DFT results

Ag3InF6 [P21/c]
functional: HSE06 hybrid DFT
calculated E<sub>g</sub>^dir: 2.74 eV

FeCrP<sub>2</sub>O<sub>8</sub> [#12]
functional: r²SCAN+U
calculated E<sub>g</sub>^dir: 1.75 eV

stannite CdAg<sub>2</sub>GeSe<sub>4</sub>
functional: r2SCAN meta-GGA
calculated E<sub>g</sub>^dir: 0.29 eV

ordered AgIn<sub>0.5</sub>Al<sub>0.5</sub>O<sub>2</sub> [#164]
functional: HSE06 hybrid DFT
calculated E<sub>g</sub>^dir: 3.06 eV
calculated E<sub>g</sub>^SOC: 2.07 eV
ρ<sub>calc</sub>: 6.80 g/cm^3
ΔE vs. competing phases: 97 meV atom⁻¹

Cu<sub>6</sub>Mg<sub>6</sub>Sr<sub>6</sub>Ba<sub>3</sub>As<sub>4</sub>P<sub>8</sub> [#12]
functional: HSE06 hybrid DFT
calculated E<sub>g</sub>^dir: 1.57 eV
calculated E<sub>g</sub>^SOC: 0.78 eV
ρ<sub>calc</sub>: 4.38 g/cm^3
ΔE vs. competing phases: 24 meV atom⁻¹

CoAlO3 [R3c]
functional: HSE06 hybrid DFT
calculated E<sub>g</sub>^dir: 3.89 eV

RbScTe2O8 [P2/c]
functional: HSE06 hybrid DFT
calculated E<sub>g</sub>^dir: 3.27 eV

ZnLa<sub>2</sub>O<sub>4</sub> [#138]
functional: HSE06 hybrid DFT
calculated E<sub>g</sub>^dir: 3.13 eV
calculated E<sub>g</sub>^SOC: 3.14 eV

YTm<sub>2</sub>SiO<sub>5</sub>N [#36]
functional: HSE06 hybrid DFT
remark: 4f levels left out
calculated E<sub>g</sub>^dir: 5.10 eV
calculated E<sub>g</sub>^SOC: 5.06 eV

GeS<sub>2</sub> [#147]
functional: HSE06 hybrid DFT
calculated E<sub>g</sub>^dir: 1.58 eV

NbCu<sub>2</sub>KS<sub>4</sub> [#40]
functional: HSE06 hybrid DFT
calculated E<sub>g</sub>^dir: 2.76 eV

MgCdGe2N4 [Pc]
functional: HSE06+D3
calculated E<sub>g</sub>^dir: 3.13 eV
ρ<sub>calc</sub>: 5.80 g/cm^3

SrIn2P2 [P63/mmc]
functional: r²SCAN+rVV10
calculated E<sub>g</sub>^dir: 0.78 eV

SrZnBeO3 [Cc]
functional: HSE06 hybrid DFT
calculated E<sub>g</sub>^dir: 5.00 eV
calculated E<sub>g</sub>^SOC: 4.88 eV

Cu<sub>2</sub>Li<sub>2</sub>SiTe<sub>3</sub>Se [#62]
functional: HSE06 hybrid DFT
calculated E<sub>g</sub>^dir: 1.79 eV

In<sub>2</sub>CaI<sub>4</sub> [#62]
functional: HSE06 hybrid DFT
calculated E<sub>g</sub>^dir: 2.91 eV
calculated E<sub>g</sub>^SOC: 2.60 eV

V<sub>4</sub>SnO<sub>12</sub> [#5]
functional: HSE06 hybrid DFT
calculated E<sub>g</sub>^dir: 4.48 eV
ρ<sub>calc</sub>: 3.37 g/cm^3
ΔE vs. competing phases: 40 meV atom⁻¹

MgZr2O5 [Cmcm]
functional: HSE06 hybrid DFT
calculated E<sub>g</sub>^dir: 6.16 eV

TaAgO<sub>3</sub> [#148]
functional: HSE06 hybrid DFT
calculated E<sub>g</sub>^dir: 3.95 eV
ρ<sub>calc</sub>: 8.09 g/cm^3
observed: TaAgO3 (perovskite type): density 9.244 g/cm³ (X-ray cell volume)

SnMg<sub>3</sub>Li<sub>2</sub>P<sub>4</sub> [#121]
functional: HSE06 hybrid DFT
calculated E<sub>g</sub>^dir: 2.00 eV
calculated E<sub>g</sub>^SOC: 1.98 eV

K2W2O7 [Cmc21]
functional: r2SCAN meta-GGA
calculated E<sub>g</sub>^dir: 3.38 eV

CdCu<sub>2</sub>Ge<sub>3</sub>S<sub>8</sub> [#3]
functional: HSE06 hybrid DFT
calculated E<sub>g</sub>^dir: 2.03 eV
calculated E<sub>g</sub>^SOC: 2.03 eV

Nb2O5 [Pmmn]
functional: HSE06 hybrid DFT
calculated E<sub>g</sub>^dir: 4.41 eV
observed: Nb2O5 (orthorhombic, Pbam): band gap 3.5 eV

Ag<sub>2</sub>S [#19]
functional: HSE06 hybrid DFT
calculated E<sub>g</sub>^dir: 1.14 eV
calculated E<sub>g</sub>^SOC: 0.73 eV
ρ<sub>calc</sub>: 7.05 g/cm^3
ΔE vs. competing phases: 40 meV atom⁻¹
observed: Ag2S (P21/c): band gap 1.14 eV, band gap 1.1 eV (approximate); Ag2S (argentite/acanthite): density 7.3 g/cm³

ScLuN<sub>2</sub> [#166]
functional: r2SCAN meta-GGA
calculated E<sub>g</sub>^dir: 1.01 eV

Cs<sub>2</sub>S [#194]
functional: HSE06+D3
calculated E<sub>g</sub>^dir: 3.15 eV
calculated E<sub>g</sub>^SOC: 3.00 eV
ρ<sub>calc</sub>: 3.90 g/cm^3
ΔE vs. competing phases: 211 meV atom⁻¹
observed: Cs2S (Pnma): density 4.15 g/cm³ (pycnometric)

Ca3WO6 [R-3]
functional: HSE06 hybrid DFT
calculated E<sub>g</sub>^dir: 4.90 eV

BeKAs [#194]
functional: HSE06 hybrid DFT
calculated E<sub>g</sub>^dir: 1.83 eV

SrCaMn2O6 [Pmn21]
functional: HSE06 hybrid DFT
calculated E<sub>g</sub>^dir: 2.33 eV
ρ<sub>calc</sub>: 5.27 g/cm^3
ΔE vs. competing phases: 55 meV atom⁻¹

V<sub>2</sub>SnBr<sub>6</sub> [#149]
functional: HSE06 hybrid DFT
calculated E<sub>g</sub>^dir: 3.26 eV

Cu<sub>3</sub>Ag<sub>4</sub>Lu<sub>7</sub>S<sub>14</sub> [#143]
functional: r2SCAN meta-GGA
calculated E<sub>g</sub>^dir: 2.27 eV

ReCu<sub>2</sub>O<sub>5</sub> [#12]
functional: HSE06 hybrid DFT
calculated E<sub>g</sub>^dir: 1.59 eV
ρ<sub>calc</sub>: 5.55 g/cm^3
ΔE vs. competing phases: 78 meV atom⁻¹